Calculated properties

When RbCaBi (P4/nmm) is calculated with DFT-PBE, the ρ is 4.22 g/cc, the formation energy with respect to competing phases is -88 meV/atom and the atomization energy per atom is 2.45 eV atom⁻¹. When CrMn3O8 (P2/m, monoclinic) is calculated with r²SCAN+U, the ρ is 4.79 g/cc and the formation energy with respect to competing phases is 66 meV/atom. When Ba2Fe3LaO9 (P-3m1, trigonal) is calculated with DFT (r2SCAN), the ρ is 6.62 g/cc, the formation energy with respect to competing phases is 22 meV/atom and the atomization energy per atom is 5.59 eV atom⁻¹. When C2NbW (Pnma, orthorhombic) is calculated with DFT (r2SCAN), the ρ is 11.41 g/cc, the formation energy with respect to competing phases is 211 meV/atom, the atomization energy per atom is 7.61 eV atom⁻¹ and the density of states at the Fermi energy is 0.25 per eV per atom.